According to RPBE, BaZnF4 (barium zinc fluoride) [Cmc21] has a formation energy from the elements of -3.00 eV atom⁻¹.